| crystal | system | functional | remark | smallest-magnitude principal value of the ²⁹Si hyperfine tensor [MHz] | ²⁹Si principal hyperfine coupling constant (intermediate in magnitude) [MHz] | ²⁹Si HF tensor principal value Aii (largest in magnitude) [MHz] |
|---|---|---|---|---|---|---|
| silicon | As-vacancy complex (AsSi–VSi), charge 0, spin 1/2, about Cs symmetry, nucleus: Si with 4 Si at 2.34 to 2.38 Å, 5.91 Å from the atom with the most spin, mean of 2 alike | DFT-HSE06 | the isotropic part lacks core polarization | -13.9 | -14.1 | -23.6 |